Computed values

oxygen-vacancy–fluorine complex near the interface of o-Hf₀.₅Zr₀.₅O₂(100) grown on a-SiO₂, 1.9 Å into the a-SiO₂ from interface 1 by DFT-HSE06 (remark: one site in one model; a metastable level; this method missed its lab check) → trap level Et(+1/0) referenced to EV of orthorhombic Hf₀.₅Zr₀.₅O₂ 4.52 eV, trap level Et(0/-1) referenced to EV of orthorhombic Hf₀.₅Zr₀.₅O₂ 2.14 eV